## IrPtGe4, (110) film, about 8 Å thick
DFT-PBEsol results
calculated band gap: 0.00 eV

## B19′ PdTi, (010) slab, slab thickness = 6.8 Å
DFT-HSE06 results
remark: doubtful: it includes the strain energy of another functional's geometry
surface energy: 1.95 J/m2